Relaxed structures from a DFT study of Ag on In's site in In2O3 (Ia-3); on the In site with 6 O at a mean 2.19 Å

They can include metastable forms, forms that only their symmetry keeps from distorting, and reference structures, such as a clean host or a free molecule. Many lattices were held, and may come from another functional. Learned potentials proposed many of the starting structures, and made any amorphous part.

A supercell with the defect (1 Ag, 63 In and 96 O atoms, charge -1, net moment 1 μB), relaxed in HSE06:
160
Lattice="0 -10.157 -10.157 0 -10.157 10.157 -10.157 0 10.157" pbc="T T T"
In -2.198 -10.15 -7.61
In -0.011 -7.613 -7.264
O -0.971 -11.574 -6.421
O -1.432 -8.804 -6.038
In -2.543 -12.345 -5.072
In -0.01 -10.15 -5.072
O -1.419 -13.889 -4.112
O -3.665 -8.809 -4.092
O -4.099 -11.584 -3.734
O -1.343 -11.123 -3.653
O -0.922 -6.501 -3.729
In 0 -12.696 -2.888
In -2.178 -5.064 -2.55
In -2.195 -15.232 -2.542
In -2.895 -10.134 -2.544
In -0.006 -17.776 -2.192
In -5.079 -12.685 -2.196
O -3.736 -14.264 -1.43
O -6.426 -11.13 -1.404
O -1.328 -9.185 -1.424
O -0.971 -13.813 -1.346
O -4.071 -8.767 -1.282
O -0.966 -3.653 -1.345
O -1.427 -16.58 -0.972
O -3.657 -11.506 -0.969
O -1.415 -6.415 -0.964
In -0.001 -15.237 -0.004
In -2.541 -13.041 -0.004
In -7.617 -12.351 0.001
In -5.078 -10.16 0.013
In 0.001 -10.156 -0.003
In -2.532 -7.956 0.007
In -5.079 -5.076 0.01
In -2.54 -2.884 0.001
In -0.001 -0.001 0.002
O -3.658 -16.579 0.949
O -1.42 -11.5 0.967
O -6.504 -8.817 0.983
O -3.652 -6.418 0.983
O -1.422 -1.344 0.974
O -0.971 -18.894 1.35
O -4.111 -13.814 1.331
O -0.965 -8.735 1.345
O -1.346 -14.266 1.415
O -6.05 -11.581 1.353
O -8.814 -11.13 1.423
O -3.736 -9.184 1.447
O -6.42 -6.052 1.447
O -1.343 -4.106 1.423
O -4.106 -3.655 1.353
In 0 -12.696 2.192
In -5.078 -7.618 2.201
In 0 -2.539 2.199
In -2.888 -15.237 2.539
In -7.275 -10.158 2.545
In -2.193 -10.154 2.541
In -2.881 -5.077 2.545
In -5.076 -12.7 2.886
In -5.081 -2.535 2.886
O -4.115 -16.654 3.694
O -1.341 -16.202 3.653
O -6.422 -14.268 3.66
O -9.186 -13.817 3.737
O -0.972 -11.573 3.726
O -3.736 -11.118 3.661
O -8.82 -9.189 3.658
O -6.052 -8.736 3.742
O -4.105 -6.499 3.741
O -1.337 -6.047 3.658
O -6.421 -4.118 3.661
O -3.735 -0.967 3.66
O -3.657 -13.87 4.078
O -6.503 -11.501 4.11
O -1.425 -8.808 4.106
O -8.732 -6.427 4.105
O -3.655 -3.734 4.111
In -5.084 -20.297 5.085
In -2.566 -17.411 5.102
In -5.073 -15.254 5.086
In -10.148 -15.242 5.084
In -7.614 -13.048 5.085
In -2.539 -12.355 5.073
In -5.078 -10.16 5.079
In -0.005 -10.151 5.078
In -7.619 -7.965 5.079
In -2.537 -7.271 5.078
In -10.154 -5.082 5.078
In -5.078 -5.075 5.079
In -7.617 -2.881 5.073
O -1.381 -13.864 6.033
O -8.738 -11.504 6.044
O -3.658 -8.811 6.046
O -6.498 -6.425 6.046
O -6.492 -16.583 6.064
O -6.555 -19.519 6.354
O -3.602 -16.03 6.354
O -6.057 -13.808 6.423
O -4.112 -11.582 6.421
O -9.177 -8.744 6.424
O -0.98 -6.492 6.423
O -6.044 -3.654 6.422
O -8.814 -14.269 6.505
O -1.359 -11.118 6.495
O -6.42 -9.188 6.499
O -3.737 -6.047 6.499
O -8.798 -4.118 6.495
In 0 -12.697 7.262
In -5.078 -7.618 7.268
Ag -5.077 -17.774 7.408
In -7.262 -15.259 7.613
In -7.962 -10.161 7.615
In -2.888 -10.159 7.615
In -7.269 -5.077 7.615
In -5.078 -12.707 7.962
In -10.151 -7.616 7.965
O -8.829 -16.206 8.733
O -6.422 -11.128 8.727
O -1.352 -9.191 8.745
O -8.805 -6.044 8.745
O -3.731 -14.262 8.753
O -9.186 -11.579 8.811
O -4.112 -8.738 8.805
O -6.046 -6.498 8.805
O -9.191 -1.425 8.812
O -6.086 -16.627 8.874
O -8.742 -18.977 9.193
O -6.5 -13.887 9.188
O -3.657 -11.501 9.184
O -8.73 -8.813 9.185
O -6.501 -3.734 9.184
In -5.081 -10.16 10.146
In -5.077 -5.076 10.149
In -7.626 -17.437 10.164
In -7.616 -12.352 10.153
In -2.541 -7.966 10.154
In -7.616 -7.269 10.154
In -10.155 -5.077 10.16
O -8.737 -13.893 11.124
O -6.499 -8.814 11.105
O -8.735 -3.734 11.13
O -9.192 -16.658 11.502
O -6.045 -11.578 11.487
O -9.186 -6.499 11.506
O -8.811 -11.127 11.572
O -3.731 -9.192 11.565
O -6.426 -6.043 11.565
In -5.078 -7.617 12.335
In -7.964 -15.238 12.698
In -7.269 -10.155 12.696
In -7.959 -5.085 12.703
In -10.145 -7.622 13.049
O -8.816 -9.19 13.811
O -9.185 -13.819 13.883
O -6.042 -8.739 13.851
O -6.501 -11.521 14.234
O -8.725 -6.431 14.276
In -7.591 -7.981 15.259
O -8.775 -11.528 16.19
O -9.235 -8.734 16.585
In -7.978 -10.172 17.764
